Calculated properties

Li4P2Se6 (C2/m) | DFT-HSE06 | theoretical band gap 2.67 eV
Al3HgLiSi3O12 (P63) | DFT-HSE06 | theoretical band gap 4.18 eV
Nb32MgBa3O56 (P1) | DFT-r2SCAN | theoretical band gap 0.31 eV
Al4GaKO2N4 (I-4m2) | DFT-HSE06 | theoretical band gap 4.89 eV
TaSe2 (C2/m) | r2SCAN+D4 | theoretical band gap 0.00 eV [measured: TaSe2 (2H, P63/mmc): band gap 0 eV (a metal, no gap)]
Be3CdTe4 (Pmn21) | DFT-HSE06 | theoretical band gap 2.57 eV
In15Ba24AsP32 (P1) | HSEsol | theoretical band gap 1.45 eV
TiPtCa2Si2O10 (Pc) | DFT-r2SCAN | theoretical band gap 1.07 eV
Gd2Y3Sc27O48 (R-3) | DFT-HSE06 | theoretical band gap 5.45 eV
Sn5O6 (P-1) | DFT-HSE06 | theoretical band gap 2.30 eV
In4CdCaSe4S4 (F-43m) | DD-r2SCANH with spin-orbit coupling | theoretical band gap 2.03 eV
TaSbO4F2 (C2) | DFT-HSE06 | theoretical band gap 4.61 eV